First-principles data

Calculations on the gas-phase ion-pair formation e⁻ + Hf(NMe2)3(OH) → Hf(NMe2)3⁺ + OH⁻ + e⁻ with PBE0-D3(BJ)//ωB97X-D3(BJ) (remark: not checked against measurements) yield a thermodynamic threshold energy at 0 K of 9.26 eV.
Calculations on an O atom (bonded to C, and to 2 Mo of the surface) of intact adsorbed CO2 on Mo(110), with half a layer of O in threefold hollows (2×1) (coverage 0.89 per nm²) with PBEsol ΔSCF on r2SCAN+rVV10 geometries (remark: not checked against measurements) yield an O 1s CLS vs. C-bonded O in gas-phase CO2 (WF of the adsorbate-free surface added) of -4.91 eV.
With rev-vdW-DF2, we obtain for AlH3(N(CH3)3) adsorbed on Al/Ni-terminated NiAl(110) precovered with 1.8 (Cp) per nm² (slab cell with a surface area of 1.64 nm²) (remark: this method missed its lab check on clean surfaces) a ΔE_ads (negative for stable adsorption) of -1.86 eV.
With ωB97X-D3(BJ), we obtain for the abstraction MoCl5(g) + CH3(g) → MoCl4(g) + CH3Cl(g) a length of the first reactant's molybdenum–chlorine bond undergoing reaction of 2.28 Å, a Mo-Cl Mayer BO (reacting bond, reactant 1) of 1.13 and a first reactant's Hirshfeld charge on molybdenum of 0.65 e.